First-principles data

r²SCAN predicts that YW3B4 (space group Pmm2) has a plasma energy of 3.11 eV, a Fermi-surface rms average of v_F of 3.66 ×10⁵ m/s, a ρ_0λ product of 20.7 ×10⁻¹⁶ Ω m², a lowest plasma frequency ω_p of 2.58 eV, an ω_p,max of 3.56 eV and a figure of merit ρλ along the optimal transport axis of 15.7 ×10⁻¹⁶ Ω m².

r²SCAN gives Nb5Mo4Pd (space group P4/mmm) a plasma energy of 4.64 eV, a Fermi-surface rms average of v_F of 3.82 ×10⁵ m/s, a ρ_0λ product of 11.0 ×10⁻¹⁶ Ω m², a lowest plasma frequency ω_p of 4.42 eV, an ω_p,max of 4.75 eV and a figure of merit ρλ along the optimal transport axis of 9.76 ×10⁻¹⁶ Ω m².

r²SCAN predicts that AmPd2Au3 (space group P6/mmm) has a plasma energy of 3.52 eV, a Fermi-surface rms average of v_F of 3.54 ×10⁵ m/s, a ρ_0λ product of 17.9 ×10⁻¹⁶ Ω m², a lowest plasma frequency ω_p of 3.01 eV, an ω_p,max of 3.75 eV and a figure of merit ρλ along the optimal transport axis of 15.7 ×10⁻¹⁶ Ω m².

r²SCAN predicts that BaSr2In (space group Immm) has a plasma energy of 2.80 eV, a Fermi-surface rms average of v_F of 3.73 ×10⁵ m/s, a ρ_0λ product of 26.5 ×10⁻¹⁶ Ω m², a lowest plasma frequency ω_p of 2.61 eV, an ω_p,max of 3.11 eV and a figure of merit ρλ along the optimal transport axis of 22.6 ×10⁻¹⁶ Ω m².

r²SCAN gives CoNiCu (space group P3m1) a plasma energy of 5.04 eV, a Fermi-surface rms average of v_F of 4.11 ×10⁵ m/s, a ρ_0λ product of 8.64 ×10⁻¹⁶ Ω m², a lowest plasma frequency ω_p of 2.66 eV, an ω_p,max of 5.89 eV and a figure of merit ρλ along the optimal transport axis of 6.36 ×10⁻¹⁶ Ω m².

r²SCAN predicts that Zr12AlSn3 (space group P4/mmm) has a plasma energy of 3.11 eV, a Fermi-surface rms average of v_F of 3.08 ×10⁵ m/s, a ρ_0λ product of 17.4 ×10⁻¹⁶ Ω m², a lowest plasma frequency ω_p of 2.77 eV, an ω_p,max of 3.26 eV and a figure of merit ρλ along the optimal transport axis of 16.0 ×10⁻¹⁶ Ω m².

r²SCAN predicts that V6Mo2Mn (space group C2/m) has a plasma energy of 4.11 eV, a Fermi-surface rms average of v_F of 3.11 ×10⁵ m/s, a ρ_0λ product of 10.0 ×10⁻¹⁶ Ω m², a lowest plasma frequency ω_p of 3.66 eV, an ω_p,max of 4.62 eV and a figure of merit ρλ along the optimal transport axis of 7.70 ×10⁻¹⁶ Ω m².

r²SCAN gives Hf2TiIn (space group P4/mmm) a plasma energy of 2.35 eV, a Fermi-surface rms average of v_F of 3.68 ×10⁵ m/s, a ρ_0λ product of 36.5 ×10⁻¹⁶ Ω m², a lowest plasma frequency ω_p of 1.97 eV, an ω_p,max of 2.51 eV and a figure of merit ρλ along the optimal transport axis of 32.3 ×10⁻¹⁶ Ω m².

r²SCAN predicts that Pd3In2 (space group P6_3/mmc) has a plasma energy of 3.37 eV, a Fermi-surface rms average of v_F of 5.48 ×10⁵ m/s, a ρ_0λ product of 25.7 ×10⁻¹⁶ Ω m², a lowest plasma frequency ω_p of 3.00 eV, an ω_p,max of 4.01 eV and a figure of merit ρλ along the optimal transport axis of 20.1 ×10⁻¹⁶ Ω m².

r²SCAN gives Sc3Mn2Si3 (space group Cmcm) a plasma energy of 1.82 eV, a Fermi-surface rms average of v_F of 1.85 ×10⁵ m/s, a ρ_0λ product of 29.8 ×10⁻¹⁶ Ω m², a lowest plasma frequency ω_p of 1.59 eV, an ω_p,max of 2.01 eV and a figure of merit ρλ along the optimal transport axis of 23.8 ×10⁻¹⁶ Ω m².

r²SCAN predicts that brezinaite (Cr3S4) (space group C2/m) has a plasma energy of 1.49 eV, a Fermi-surface rms average of v_F of 2.89 ×10⁵ m/s, a ρ_0λ product of 67.2 ×10⁻¹⁶ Ω m², a lowest plasma frequency ω_p of 0.29 eV, an ω_p,max of 1.82 eV and a figure of merit ρλ along the optimal transport axis of 44.8 ×10⁻¹⁶ Ω m².

r²SCAN predicts that La3AuSn3 (space group C2/m) has a plasma energy of 1.63 eV, a Fermi-surface rms average of v_F of 2.70 ×10⁵ m/s, a ρ_0λ product of 54.0 ×10⁻¹⁶ Ω m², a lowest plasma frequency ω_p of 1.32 eV, an ω_p,max of 1.92 eV and a figure of merit ρλ along the optimal transport axis of 40.2 ×10⁻¹⁶ Ω m².

r²SCAN predicts that Ca2ScPt7Ge3 (space group I-4m2) has a plasma energy of 2.94 eV, a Fermi-surface rms average of v_F of 4.56 ×10⁵ m/s, a ρ_0λ product of 28.0 ×10⁻¹⁶ Ω m², a lowest plasma frequency ω_p of 1.31 eV, an ω_p,max of 3.49 eV and a figure of merit ρλ along the optimal transport axis of 20.2 ×10⁻¹⁶ Ω m².

r2SCAN+rVV10 predicts that ZrTeS (space group C2/m) has a plasma energy of 0.43 eV, a Fermi-surface rms average of v_F of 2.33 ×10⁵ m/s, a ρ_0λ product of 737 ×10⁻¹⁶ Ω m², a lowest plasma frequency ω_p of 0.16 eV, an ω_p,max of 0.55 eV and a figure of merit ρλ along the optimal transport axis of 512 ×10⁻¹⁶ Ω m².

r²SCAN gives Sr2Zn7In (space group P-4m2) a plasma energy of 5.63 eV, a Fermi-surface rms average of v_F of 7.51 ×10⁵ m/s, a ρ_0λ product of 12.2 ×10⁻¹⁶ Ω m², a lowest plasma frequency ω_p of 4.79 eV, an ω_p,max of 6.01 eV and a figure of merit ρλ along the optimal transport axis of 10.4 ×10⁻¹⁶ Ω m².

r²SCAN predicts that Fe5Te4 (space group C2/m) has a plasma energy of 1.97 eV, a Fermi-surface rms average of v_F of 2.83 ×10⁵ m/s, a ρ_0λ product of 38.5 ×10⁻¹⁶ Ω m², a lowest plasma frequency ω_p of 1.67 eV, an ω_p,max of 2.39 eV and a figure of merit ρλ along the optimal transport axis of 27.8 ×10⁻¹⁶ Ω m².

r²SCAN gives Ti3Co2 (space group P4/mmm) a plasma energy of 3.41 eV, a Fermi-surface rms average of v_F of 2.96 ×10⁵ m/s, a ρ_0λ product of 14.0 ×10⁻¹⁶ Ω m², a lowest plasma frequency ω_p of 2.68 eV, an ω_p,max of 3.72 eV and a figure of merit ρλ along the optimal transport axis of 12.3 ×10⁻¹⁶ Ω m².

r²SCAN predicts that TiRhZn2 (space group F-43m) has a plasma energy of 4.15 eV, a Fermi-surface rms average of v_F of 3.58 ×10⁵ m/s and a ρ_0λ product of 10.4 ×10⁻¹⁶ Ω m².

r²SCAN gives YMnFe (space group Imma) a plasma energy of 1.96 eV, a Fermi-surface rms average of v_F of 1.51 ×10⁵ m/s, a ρ_0λ product of 21.3 ×10⁻¹⁶ Ω m², a lowest plasma frequency ω_p of 1.61 eV, an ω_p,max of 2.15 eV and a figure of merit ρλ along the optimal transport axis of 17.3 ×10⁻¹⁶ Ω m².

r²SCAN predicts that ZnGa5Al2 (space group P-1) has a plasma energy of 10.19 eV, a Fermi-surface rms average of v_F of 13.9 ×10⁵ m/s, a ρ_0λ product of 6.96 ×10⁻¹⁶ Ω m², a lowest plasma frequency ω_p of 9.72 eV, an ω_p,max of 10.87 eV and a figure of merit ρλ along the optimal transport axis of 6.22 ×10⁻¹⁶ Ω m².

r²SCAN gives Ti2GaSi (space group Amm2) a plasma energy of 3.36 eV, a Fermi-surface rms average of v_F of 3.64 ×10⁵ m/s, a ρ_0λ product of 16.2 ×10⁻¹⁶ Ω m², a lowest plasma frequency ω_p of 2.76 eV, an ω_p,max of 4.24 eV and a figure of merit ρλ along the optimal transport axis of 10.2 ×10⁻¹⁶ Ω m².

r²SCAN predicts that Nb2RuIr5 (space group Pbam) has a plasma energy of 4.91 eV, a Fermi-surface rms average of v_F of 5.31 ×10⁵ m/s, a ρ_0λ product of 11.7 ×10⁻¹⁶ Ω m², a lowest plasma frequency ω_p of 4.75 eV, an ω_p,max of 5.06 eV and a figure of merit ρλ along the optimal transport axis of 11.0 ×10⁻¹⁶ Ω m².

r²SCAN predicts that LaNiCu (space group P-6m2) has a plasma energy of 4.02 eV, a Fermi-surface rms average of v_F of 4.37 ×10⁵ m/s, a ρ_0λ product of 14.1 ×10⁻¹⁶ Ω m², a lowest plasma frequency ω_p of 3.66 eV, an ω_p,max of 4.19 eV and a figure of merit ρλ along the optimal transport axis of 13.0 ×10⁻¹⁶ Ω m².

r²SCAN gives Sr2Pd4Sn3Si (space group P-4m2) a plasma energy of 4.92 eV, a Fermi-surface rms average of v_F of 6.83 ×10⁵ m/s, a ρ_0λ product of 14.2 ×10⁻¹⁶ Ω m², a lowest plasma frequency ω_p of 3.22 eV, an ω_p,max of 5.58 eV and a figure of merit ρλ along the optimal transport axis of 10.9 ×10⁻¹⁶ Ω m².